compound & symmetry & case & method & density of states within about 0.2 eV of the Fermi level [states/eV per atom] \\
\hline
PbSi3CGe3 & Amm2, no. 38 & fixed SnSi3CGe3 cell & GGA-PBEsol & 0.272 \\